DFT results

Within HSE06, the (010) surface of La3GaO6 in Cmc21 (ending in 2 O over O, from the bulk band edges) is found to have a CBM depth below vacuum of 0.86 eV.
The (10-14) surface of calcite-type AlBO3 in R-3c (ending in O over AlBO, from the bulk band edges) was studied in r2SCAN, where its CBM depth below vacuum equals 1.49 eV.
A (001) slab of BeZnSi2P4 in I-4 (half a layer of P termination above ZnSi, from the bulk band edges) was studied in HSE06, where its CBM depth below vacuum equals 4.27 eV.
A (10-11) slab of α-boron (B termination above B and 2 B, from the bulk band edges) was studied in r2SCAN, where its CBM depth below vacuum equals 3.34 eV.
A (11-20) slab of ZnGaPS in R3m (ZnGaPS termination above ZnGaPS, from the bulk band edges) was studied in r2SCAN, where its CBM depth below vacuum equals 3.48 eV.
Within HSE06, the (101) surface of K2CuCl4·2H2O in P42/mnm (ending in H over Cl, from the bulk band edges) is found to have a CBM depth below vacuum of 3.21 eV.
Within r²SCAN+rVV10, a (001) slab of C12H12Cl4Cu2N6 in C2/c (H termination above CH, H (out of CuH), C (out of C2H), C, Cl, N, C (out of CCl), CH (out of C2H), Cu (out of CuH), C and NH2Cl, from the bulk band edges) is found to have a CBM depth below vacuum of 3.93 eV.
Within HSE06, the (001) surface of Sr2MgWO6 in I4/m (ending in MgWO4 over Sr2O2, from the bulk band edges) is found to have a CBM depth below vacuum of 2.56 eV.
Within r²SCAN+U, a (001) slab of SrZnCr(PO4)2 in P-1 (Sr termination above O, from the bulk band edges) is found to have a CBM depth below vacuum of 0.75 eV.
A (10-14) slab of TlTmSe2 in R-3m (Se termination above TlTm, from the bulk band edges) was studied in HSE06 (remark: 4f levels left out), where its CBM depth below vacuum equals 2.67 eV.
A (010) slab of BaSnO2 in P21/c (BaSnO termination above O, from the bulk band edges) was studied in r2SCAN, where its CBM depth below vacuum equals 1.77 eV.
The (001) surface of C9H4MnN2O4 in P21/c (ending in H (out of CH2) over N (out of NH), C, H (out of NH), C, N, CH (out of CH2) and C, from the bulk band edges) was studied in HSE06, where its CBM depth below vacuum equals 3.15 eV.
The (100) surface of ZnTe in F-43m (ending in half a plane of Zn over Te, from the bulk band edges) was studied in r²SCAN+rVV10, where its CBM depth below vacuum equals 3.32 eV. Measurements on ZnTe (F-43m) find an electron affinity of 3.5 eV (approximate value).
Within HSE06, a (001) slab of CuV3O8 in P-1 (O termination above O and V, from the bulk band edges) is found to have a CBM depth below vacuum of 6.20 eV.
A (100) slab of Sr4Hf3O10 in I4/mmm (Sr4Hf3O10 termination above Sr4Hf3O10, from the bulk band edges) was studied in HSE06, where its CBM depth below vacuum equals 0.03 eV.
A (001) slab of Zn2MoO4(TeO3) in P21 (Te termination above O, from the bulk band edges) was studied in HSE06, where its CBM depth below vacuum equals 2.88 eV.